Within DFT-LDA, Ni₂CuTe₄S₂ (Cm) (remark: doubtful: it includes the strain energy of another functional's geometry) is found to have an energy of mixing from Ni2CuTe6 and Ni2CuS6 in the C2/m structure of 31.69 meV/atom.